Calculated properties

formula  method  average volume per atom [Å3/atom]
W6Fe7 μ phase  EAM (force field)  13.5